ωB97M-V/SMD//B3LYP-D4 predicts that the aqueous cleavage of the Si-O bond of Si(OSiH3)2(CH3)-OSiH3 (a cluster model of a low-k organosilicate) by HCl (3 further explicit waters, etchant at 1 mol/L, its parts already together, an alternative to the lowest path found, associative path) (remark: this method missed its lab check) has a Gibbs energy of activation at 25 °C taken as the largest increase from the reactants or any preceding minimum of 90.5 kJ mol⁻¹. ωB97M-V/SMD//B3LYP-D4 predicts that neutral hydrolysis of the Si–O bond in SiF3-OPO(OH)2 (a cluster model of phosphosilicate glass) in aqueous solution (in neat water with 3 additional explicit waters, associative route) (remark: this method missed its lab check) has a Gibbs energy of activation at 25 °C taken as the largest increase from the reactants or any preceding minimum of 16.0 kJ mol⁻¹ and a log10(k_Eyring/s⁻¹) per bond at 25 °C in pure water of 10.0. ωB97M-V/SMD//B3LYP-D4 predicts that the aqueous Si-N bond-breaking etch reaction between two HF molecules and the Si(OH)3-N(SiH3)2 cluster model of SiN_x (with 3 extra waters treated explicitly, 1 mol L⁻¹ preassembled etchant, via an associative path other than the lowest path identified) (remark: this method missed its lab check; ωB97M-V's Si-N barriers are far below those from measured etch rates) has a Gibbs energy of activation at 25 °C taken as the largest increase from the reactants or any preceding minimum of 68.9 kJ mol⁻¹. LC-ωPBE-D3(BJ)/SMD//B3LYP-D4 gives the Si–O bond-breaking reaction of H3PO4 with the hafnium silicate cluster Si(OH)3-OHf(OH)3 in water (3 additional explicit water molecules, 1 M etchant, associative mechanism) (remark: this method missed its lab check; the metal has fewer neighbors than in many solids, so may react far more easily than its film; the metal may hold too few waters; forms with a further bridge, which can be much lower, were left out) a Gibbs energy of activation at 25 °C taken as the largest increase from the reactants or any preceding minimum of 62.7 kJ mol⁻¹ and a log10 of the Eyring rate constant per bond (s⁻¹) at 25 °C and 1 M etchant of 1.8. ωB97M-V/C-PCM//B3LYP-D4 predicts that the aqueous cleavage of the Si-As bond of SiH2(OH)-AsH2 (a cluster model of arsenic-doped silicon) by OH⁻ (3 additional explicit water molecules, 1 M etchant, associative mechanism) (remark: this method missed its lab check) has a Gibbs energy of activation at 25 °C taken as the largest increase from the reactants or any preceding minimum of 51.9 kJ mol⁻¹ and a log10 of the Eyring rate constant per bond (s⁻¹) at 25 °C and 1 M etchant of 3.7. ωB97M-V/C-PCM//B3LYP-D4 predicts that the aqueous cleavage of the Si-O bond of Si(CH(CH3)2)(OH)2-OSiH3 (a cluster model of a low-k film or a silane's monolayer) by HF with H3O⁺ (3 further explicit waters, etchant at 1 mol/L, its parts already together, a second alternative to the lowest path found, associative path) (remark: this method missed its lab check; a structure keeps a stray imaginary mode) has a Gibbs energy of activation at 25 °C taken as the largest increase from the reactants or any preceding minimum of 72.4 kJ mol⁻¹. ωB97M-V/C-PCM//B3LYP-D4 predicts that the aqueous cleavage of the Si-O bond of Si(OH)3-OB(OH)3⁻ (a cluster model of borosilicate glass) by HF (3 further explicit waters, etchant at 1 mol/L, an alternative to the lowest path found, associative path) (remark: this method missed its lab check) has a Gibbs energy of activation at 25 °C taken as the largest increase from the reactants or any preceding minimum of 71.5 kJ mol⁻¹. r²SCAN-D4/SMD//B3LYP-D4 predicts that the aqueous oxidation of the Ge-H bond of GeH(GeH3)2-H (a cluster model of germanium) by H2O2 with H3O⁺ (extra explicit H2O: 3, etchant: 1 M and preassociated, oxidation: single-step) (remark: this method missed its lab check; ωB97M-V's barriers for Ge and SiGe are far above those from measured etch rates) has a Gibbs energy of activation at 25 °C taken as the largest increase from the reactants or any preceding minimum of 71.0 kJ mol⁻¹ and a log₁₀(k_TST/s⁻¹) per bond (25 °C, [preassociated etchant] = 1 M) of 0.3.